Relaxed structures from a DFT study of Ru on Si's site at the perfect screw dislocation in Si (Fd-3m)

They can include metastable forms and reference structures, such as a clean host or a free molecule. Learned potentials proposed many of the starting structures, and made any amorphous part.

The defect in the dipole's cell (RuSi575, charge +2), relaxed in r2SCAN:
576
Lattice="20.3435 -18.8596 1.9249 19.8426 18.8596 -1.9245 0 0 15.3992" pbc="T T T"
Si 28.892 9.819 -0.968
Si 13.281 8.964 -0.689
Si 26.654 9.091 -0.726
Si 13.277 6.608 -0.62
Si 15.499 9.774 -0.552
Si 24.408 13.016 -0.581
Si 17.765 5.878 -0.454
Si 24.442 5.935 -0.513
Si 19.971 9.043 -0.491
Si 22.192 9.848 -0.532
Si 15.496 12.135 -0.528
Si 22.186 12.209 -0.489
Si 17.715 12.936 -0.452
Si 24.494 3.577 -0.355
Si 19.982 6.684 -0.439
Si 28.97 2.705 -0.276
Si 22.27 2.769 -0.275
Si 17.802 3.522 -0.305
Si 17.693 15.294 -0.328
Si 19.904 16.108 -0.306
Si 19.843 18.461 -0.061
Si 15.737 0.363 -0.02
Si 22.3 0.413 -0.038
Si 39.047 0.388 -0.008
Si 31.968 2.788 0.034
Si 13.571 -0.451 0.05
Si 26.672 -0.389 0.067
Si 5.593 0.443 0.07
Si 34.331 3.475 0.266
Si 24.647 -3.508 0.412
Si 13.502 -2.811 0.36
Si 28.81 0.446 0.413
Si 5.483 2.788 0.352
Si 11.316 -3.7 0.64
Si 26.87 -2.714 0.565
Si 7.716 3.511 0.607
Si 11.304 -6.019 0.711
Si 7.708 5.885 0.704
Si 29.141 -6.671 0.845
Si 30.012 6.601 0.768
Si 29.14 -9.035 0.924
Si 30.014 8.979 0.886
Si 9.052 -6.682 1.035
Si 9.923 9.015 0.974
Si 9.923 6.652 1.054
Si 31.355 -5.902 1.186
Si 27.758 6.005 1.191
Si 12.159 9.761 1.194
Si 25.542 9.861 1.244
Si 31.341 -3.527 1.278
Si 14.41 5.843 1.35
Si 25.54 12.224 1.298
Si 6.763 -2.661 1.368
Si 12.208 2.678 1.352
Si 27.673 3.691 1.398
Si 16.631 6.645 1.447
Si 23.324 6.71 1.422
Si 16.623 9.003 1.388
Si 23.317 9.071 1.377
Si 18.843 9.807 1.433
Si 14.369 12.932 1.376
Si 4.543 -3.479 1.491
Si 33.556 -2.757 1.492
Si 14.43 3.484 1.501
Si 21.106 5.906 1.494
Si 18.834 12.165 1.467
Si 21.051 12.971 1.457
Si 10.286 -0.548 1.601
Si 25.517 2.778 1.612
Si 21.146 3.547 1.639
Si 21.025 15.327 1.593
Si 33.43 -0.395 1.746
Si 18.931 2.736 1.651
Si 23.332 -0.391 1.947
Si 2.19 0.419 1.892
Si 12.405 0.354 1.885
Si 18.993 0.383 1.92
Si 25.496 0.418 1.894
Si 35.666 0.373 1.873
Si 16.785 -0.433 1.962
Si 6.676 -0.336 2.018
Si 19.147 -16.119 2.169
Si 21.359 -15.306 2.193
Si 21.275 -3.545 2.218
Si 16.829 -2.79 2.191
Si 35.532 2.718 2.158
Si 21.34 -12.949 2.326
Si 19.08 -6.706 2.339
Si 14.615 -3.596 2.288
Si 23.485 -2.733 2.274
Si 4.356 3.576 2.278
Si 14.621 -13.032 2.421
Si 16.852 -12.23 2.35
Si 23.559 -12.148 2.405
Si 16.858 -9.871 2.413
Si 23.561 -9.789 2.441
Si 19.081 -9.065 2.377
Si 14.622 -5.956 2.415
Si 21.299 -5.901 2.355
Si 31.094 3.477 2.429
Si 25.788 -6.629 2.522
Si 10.153 -2.772 2.507
Si 12.399 -9.117 2.6
Si 25.781 -8.985 2.583
Si 12.407 -6.762 2.618
Si 28.039 -3.501 2.605
Si 28.025 -5.867 2.715
Si 8.815 2.87 2.654
Si 31.117 5.834 2.659
Si 8.71 0.564 2.926
Si 28.784 0.552 2.902
Si 28.894 9.806 2.876
Si 7.932 -5.864 3.026
Si 11.059 5.849 3.046
Si 32.504 -6.748 3.106
Si 7.944 -3.495 3.147
Si 26.657 9.079 3.148
Si 30.245 -2.774 3.234
Si 28.899 2.867 3.179
Si 11.064 3.482 3.187
Si 13.283 6.632 3.236
Si 26.655 6.723 3.172
Si 13.276 8.995 3.166
Si 24.436 5.935 3.349
Si 15.499 9.786 3.295
Si 22.189 9.84 3.316
Si 15.489 12.147 3.314
Si 24.404 13.005 3.259
Si 34.693 -3.563 3.413
Si 17.759 5.869 3.394
Si 19.977 6.676 3.409
Si 19.969 9.036 3.357
Si 22.183 12.201 3.358
Si 17.71 12.945 3.396
Si 36.91 -2.774 3.529
Si 3.391 -2.714 3.469
Si 15.574 2.697 3.482
Si 17.792 3.511 3.542
Si 24.437 3.58 3.528
Si 17.685 15.303 3.518
Si 19.897 16.112 3.545
Si 22.237 2.767 3.603
Si 36.856 -0.417 3.749
Si 3.239 -0.372 3.808
Si 26.754 -0.354 3.771
Si 15.609 0.353 3.838
Si 32.485 0.365 3.824
Si 39.064 0.39 3.809
Si 19.824 18.465 3.806
Si 13.382 -0.461 3.931
Si 20.103 -0.404 3.876
Si 5.405 0.439 3.887
Si 22.292 0.413 3.862
Si 22.488 -16.089 4.091
Si 17.946 -15.346 4.083
Si 17.949 -3.572 4.131
Si 20.16 -2.759 4.117
Si 13.487 -2.807 4.207
Si 30.384 -0.56 4.174
Si 5.473 2.798 4.202
Si 34.488 3.486 4.197
Si 17.982 -12.99 4.255
Si 24.683 -12.929 4.332
Si 20.207 -12.186 4.255
Si 20.208 -9.826 4.303
Si 15.746 -6.733 4.328
Si 22.432 -6.662 4.303
Si 17.965 -5.93 4.259
Si 24.633 -3.494 4.258
Si 32.265 2.69 4.288
Si 13.511 -12.259 4.403
Si 15.742 -9.093 4.355
Si 22.432 -9.023 4.351
Si 24.654 -5.857 4.405
Si 26.851 -2.68 4.387
Si 26.906 -12.149 4.508
Si 13.523 -9.904 4.485
Si 26.908 -9.794 4.523
Si 11.263 -5.91 4.542
Si 11.255 -3.533 4.451
Si 7.658 3.686 4.492
Si 7.668 6.004 4.569
Si 29.146 -6.688 4.7
Si 30.014 6.649 4.668
Si 29.137 -9.046 4.772
Si 9.928 9.023 4.825
Si 30.014 9.011 4.752
Si 9.049 -6.684 4.885
Si 9.92 6.665 4.9
Si 31.398 -6.024 5.021
Si 27.801 5.891 5.05
Si 31.409 -3.705 5.095
Si 12.157 9.772 5.071
Si 25.529 9.878 5.091
Si 25.528 12.232 5.149
Si 6.77 -2.692 5.189
Si 12.222 2.648 5.232
Si 27.811 3.518 5.214
Si 14.411 5.83 5.198
Si 16.623 9.003 5.235
Si 23.311 9.072 5.23
Si 14.379 12.912 5.242
Si 4.548 -3.496 5.329
Si 21.099 5.909 5.347
Si 16.632 6.64 5.297
Si 23.315 6.712 5.277
Si 18.846 9.806 5.281
Si 18.837 12.167 5.312
Si 21.057 12.975 5.304
Si 33.592 -2.807 5.358
Si 8.691 0.533 5.447
Si 25.585 2.786 5.442
Si 14.444 3.467 5.359
Si 21.033 15.335 5.437
Si 18.915 2.738 5.509
Si 21.124 3.553 5.506
Si 6.57 -0.369 5.723
Si 33.662 -0.448 5.652
Si 25.687 0.44 5.712
Si 35.825 0.362 5.741
Si 16.782 -0.434 5.767
Si 23.464 -0.375 5.791
Si 2.188 0.419 5.786
Si 18.972 0.384 5.75
Si 12.304 0.323 5.879
Si 19.115 -16.117 5.976
Si 21.341 -15.313 6.019
Si 16.823 -2.787 6.032
Si 14.611 -3.595 6.134
Si 21.289 -3.53 6.073
Si 23.504 -2.72 6.133
Si 35.66 2.703 6.055
Si 4.347 3.575 6.124
Si 21.34 -12.956 6.169
Si 16.865 -12.216 6.207
Si 19.09 -9.054 6.23
Si 19.088 -6.695 6.193
Si 21.308 -5.889 6.208
Si 14.642 -13.018 6.295
Si 23.562 -12.156 6.252
Si 16.867 -9.857 6.267
Si 23.559 -9.798 6.288
Si 14.626 -5.952 6.257
Si 12.402 -9.094 6.43
Si 25.787 -9.016 6.426
Si 12.403 -6.736 6.424
Si 25.784 -6.654 6.365
Si 28.01 -3.505 6.423
Si 8.822 2.754 6.36
Si 31.127 3.483 6.401
Si 10.164 -2.884 6.497
Si 31.134 5.851 6.533
Si 28.009 -5.871 6.556
Si 30.368 -0.58 6.686
Si 28.891 9.818 6.734
Si 10.267 -0.578 6.776
Si 7.918 -5.867 6.879
Si 30.259 -2.889 6.941
Si 11.041 5.842 6.888
Si 32.501 -6.733 7.004
Si 7.915 -3.5 7.021
Si 11.03 3.475 7.008
Si 26.657 6.732 6.974
Si 13.282 8.961 7.011
Si 26.656 9.083 6.971
Si 28.942 2.776 7.147
Si 13.278 6.606 7.08
Si 15.5 9.771 7.147
Si 24.407 13.02 7.115
Si 17.767 5.879 7.249
Si 24.446 5.932 7.19
Si 19.972 9.043 7.21
Si 22.193 9.847 7.17
Si 15.5 12.13 7.171
Si 22.185 12.209 7.211
Si 17.717 12.934 7.247
Si 34.708 -3.594 7.28
Si 3.407 -2.712 7.31
Si 15.596 2.707 7.349
Si 19.984 6.682 7.266
Si 36.917 -2.786 7.392
Si 22.265 2.771 7.445
Si 17.81 3.523 7.411
Si 24.48 3.577 7.366
Si 17.697 15.291 7.373
Si 19.907 16.107 7.394
Si 32.414 0.32 7.538
Si 19.848 18.46 7.64
Si 3.365 -0.368 7.665
Si 20.089 -0.399 7.704
Si 26.682 -0.366 7.748
Si 36.876 -0.437 7.654
Si 15.739 0.363 7.684
Si 22.297 0.415 7.668
Si 39.062 0.386 7.686
Si 13.572 -0.451 7.752
Si 5.591 0.444 7.768
Si 22.474 -16.085 7.934
Si 18.027 -15.338 7.952
Si 17.944 -3.562 7.978
Si 20.156 -2.753 7.963
Si 28.8 0.548 8.026
Si 5.478 2.789 8.046
Si 34.541 3.476 8.05
Si 18.003 -12.982 8.106
Si 20.222 -12.179 8.102
Si 17.963 -5.921 8.109
Si 24.65 -3.501 8.109
Si 13.503 -2.81 8.06
Si 24.683 -12.928 8.189
Si 20.218 -9.821 8.152
Si 15.747 -9.082 8.208
Si 22.439 -9.019 8.199
Si 15.743 -6.723 8.18
Si 22.437 -6.66 8.153
Si 32.336 2.642 8.169
Si 13.523 -12.232 8.266
Si 13.52 -9.866 8.336
Si 24.66 -5.861 8.252
Si 11.316 -3.701 8.339
Si 26.871 -2.695 8.258
Si 7.712 3.51 8.303
Si 26.899 -12.13 8.404
Si 26.904 -9.779 8.398
Si 11.306 -6.02 8.41
Si 7.706 5.884 8.402
Si 29.143 -6.674 8.545
Si 30.028 6.675 8.529
Si 29.14 -9.037 8.623
Si 30.025 9.034 8.609
Si 9.052 -6.683 8.734
Si 9.922 9.012 8.673
Si 9.921 6.649 8.753
Si 31.359 -5.91 8.886
Si 27.778 6.023 8.887
Si 12.158 9.755 8.894
Si 25.542 9.868 8.936
Si 31.355 -3.538 8.979
Si 27.812 3.709 9.037
Si 25.54 12.23 8.992
Si 6.762 -2.662 9.065
Si 12.206 2.678 9.053
Si 14.41 5.843 9.051
Si 16.631 6.645 9.148
Si 23.331 6.706 9.126
Si 16.622 9.004 9.09
Si 23.32 9.069 9.08
Si 18.843 9.807 9.133
Si 14.376 12.908 9.086
Si 4.54 -3.476 9.188
Si 33.587 -2.814 9.208
Si 14.428 3.485 9.204
Si 21.114 5.906 9.199
Si 18.834 12.165 9.169
Si 21.051 12.971 9.157
Si 10.285 -0.548 9.299
Si 25.626 2.805 9.299
Si 21.024 15.327 9.294
Si 18.956 2.741 9.371
Si 21.182 3.549 9.372
Si 33.492 -0.474 9.476
Si 23.355 -0.374 9.646
Si 35.711 0.349 9.58
Si 2.193 0.419 9.592
Si 12.404 0.354 9.585
Si 19.002 0.388 9.628
Si 25.523 0.441 9.587
Si 16.792 -0.426 9.666
Si 6.673 -0.336 9.716
Si 19.163 -16.119 9.844
Si 21.369 -15.303 9.878
Si 21.285 -3.534 9.918
Si 16.835 -2.782 9.893
Si 35.698 2.694 9.903
Si 21.342 -12.947 10.023
Si 19.089 -6.696 10.039
Si 14.621 -3.584 9.99
Si 23.496 -2.72 9.972
Si 4.355 3.576 9.975
Si 14.658 -13.02 10.144
Si 16.879 -12.218 10.057
Si 23.56 -12.146 10.103
Si 16.873 -9.858 10.116
Si 23.562 -9.787 10.14
Si 19.095 -9.055 10.079
Si 14.631 -5.941 10.118
Si 21.308 -5.891 10.055
Si 25.791 -6.626 10.22
Si 10.153 -2.771 10.206
Si 12.417 -9.088 10.311
Si 25.782 -8.982 10.282
Si 12.416 -6.739 10.322
Si 28.045 -3.495 10.293
Si 31.252 3.504 10.292
Si 28.027 -5.863 10.411
Si 8.81 2.869 10.352
Si 31.163 5.868 10.382
Si 8.708 0.563 10.625
Si 28.823 0.586 10.552
Si 28.899 9.831 10.591
Si 7.933 -5.863 10.725
Si 11.056 5.848 10.745
Si 32.506 -6.755 10.807
Si 7.943 -3.494 10.846
Si 26.661 9.105 10.841
Si 30.254 -2.772 10.922
Si 29.023 2.887 10.877
Si 11.059 3.482 10.886
Si 13.281 6.632 10.936
Si 26.657 6.756 10.851
Si 13.274 8.994 10.868
Si 15.499 9.781 11
Si 22.189 9.842 11.015
Si 15.491 12.14 11.026
Si 24.404 13.006 10.957
Si 34.709 -3.595 11.131
Si 17.76 5.871 11.095
Si 24.457 5.939 11.052
Si 19.979 6.678 11.109
Si 19.969 9.037 11.057
Si 22.184 12.202 11.058
Si 17.71 12.941 11.1
Si 36.919 -2.787 11.236
Si 3.39 -2.713 11.17
Si 15.574 2.699 11.183
Si 17.792 3.513 11.244
Si 17.687 15.299 11.229
Si 22.338 2.779 11.328
Si 24.585 3.587 11.259
Si 19.898 16.11 11.251
Si 3.238 -0.372 11.51
Si 36.873 -0.432 11.467
Si 26.793 -0.331 11.453
Si 15.609 0.356 11.539
Si 32.519 0.356 11.503
Si 39.077 0.384 11.517
Si 19.825 18.462 11.518
Si 13.382 -0.457 11.632
Si 20.125 -0.392 11.579
Si 5.404 0.439 11.588
Si 22.322 0.425 11.567
Si 22.488 -16.09 11.787
Si 18.054 -15.344 11.802
Si 17.96 -3.562 11.831
Si 20.173 -2.747 11.817
Si 30.399 -0.549 11.833
Si 13.489 -2.802 11.909
Si 5.468 2.798 11.903
Si 34.608 3.487 11.883
Si 18.004 -12.986 11.964
Si 24.683 -12.929 12.031
Si 20.223 -12.179 11.959
Si 20.218 -9.819 12.006
Si 15.757 -6.72 12.03
Si 22.44 -6.653 12.003
Si 17.976 -5.92 11.96
Si 24.647 -3.481 11.954
Si 13.55 -12.234 12.119
Si 15.76 -9.079 12.058
Si 22.44 -9.015 12.053
Si 24.662 -5.847 12.104
Si 26.866 -2.664 12.077
Si 32.445 2.668 12.106
Si 26.906 -12.149 12.207
Si 13.543 -9.882 12.19
Si 26.907 -9.795 12.221
Si 11.266 -5.898 12.247
Si 11.256 -3.524 12.153
Si 7.654 3.686 12.192
Si 7.666 6.004 12.269
Si 29.144 -6.688 12.397
Si 30.048 6.667 12.383
Si 29.136 -9.046 12.47
Si 9.926 9.024 12.525
Si 30.033 9.029 12.457
Si 9.051 -6.665 12.593
Si 9.918 6.666 12.599
Si 31.396 -6.026 12.718
Si 27.809 5.986 12.728
Si 31.407 -3.708 12.788
Si 12.155 9.775 12.771
Si 25.528 9.882 12.791
Si 25.527 12.235 12.85
Si 6.77 -2.692 12.888
Si 12.216 2.649 12.929
Si 14.409 5.831 12.897
Si 16.623 9.001 12.938
Si 23.312 9.073 12.928
Si 14.372 12.92 12.946
Si 4.548 -3.496 13.029
Si 28.085 3.659 12.963
Si 21.102 5.911 13.044
Si 16.63 6.64 12.997
Si 23.318 6.714 12.972
Si 18.845 9.806 12.981
Si 18.838 12.167 13.015
Si 21.058 12.974 13.005
Si 33.589 -2.813 13.056
Si 8.69 0.533 13.147
Si 14.437 3.468 13.055
Si 21.035 15.333 13.14
Si 18.927 2.739 13.199
Si 25.792 2.809 13.213
Si 21.143 3.554 13.19
Si 33.652 -0.453 13.355
Si 6.57 -0.368 13.423
Si 18.977 0.386 13.447
Si 35.815 0.367 13.442
Si 25.749 0.452 13.418
Si 16.786 -0.432 13.465
Si 23.503 -0.351 13.493
Si 2.189 0.417 13.493
Si 12.301 0.324 13.579
Ru 30.571 3.306 13.55
Si 19.159 -16.125 13.709
Si 21.37 -15.314 13.735
Si 16.826 -2.784 13.732
Si 14.615 -3.591 13.835
Si 21.303 -3.518 13.773
Si 23.524 -2.703 13.831
Si 35.67 2.709 13.785
Si 4.352 3.575 13.833
Si 21.347 -12.957 13.874
Si 16.877 -12.212 13.913
Si 19.096 -9.049 13.933
Si 19.095 -6.689 13.894
Si 21.316 -5.88 13.908
Si 14.658 -13.023 14.011
Si 23.567 -12.156 13.954
Si 16.875 -9.856 13.971
Si 23.561 -9.798 13.99
Si 14.631 -5.946 13.958
Si 12.412 -9.08 14.132
Si 25.787 -9.017 14.126
Si 12.409 -6.726 14.125
Si 25.783 -6.656 14.064
Si 28.005 -3.509 14.117
Si 8.82 2.755 14.06
Si 10.163 -2.881 14.199
Si 31.053 5.56 14.172
Si 28.005 -5.873 14.253
Si 30.349 -0.599 14.359
Si 10.265 -0.576 14.478
Si 7.916 -5.859 14.584
Si 30.249 -2.899 14.631
Si 11.04 5.844 14.587
Si 32.497 -6.73 14.705
Si 7.914 -3.494 14.724
Si 11.029 3.477 14.708
Si 26.651 6.744 14.679
Si 34.696 -3.582 14.988
Si 3.409 -2.715 15.012
Si 15.59 2.706 15.04
Si 36.908 -2.779 15.096
Si 32.352 0.391 15.167
Si 3.368 -0.371 15.368
Si 20.09 -0.403 15.399
Si 36.856 -0.428 15.36
Si 22.482 -16.088 15.653
Si 18.037 -15.341 15.672
Si 17.94 -3.571 15.676
Si 20.154 -2.758 15.66
Si 18.006 -12.986 15.812
Si 20.223 -12.181 15.805
Si 17.953 -5.935 15.808
Si 24.685 -12.928 15.892
Si 20.218 -9.823 15.854
Si 15.718 -9.118 15.906
Si 22.439 -9.021 15.9
Si 15.729 -6.748 15.879
Si 22.436 -6.663 15.853
Si 13.424 -12.322 15.955
Si 13.482 -9.931 16.028
Si 24.658 -5.866 15.952
Si 26.9 -12.129 16.106
Si 26.905 -9.779 16.099
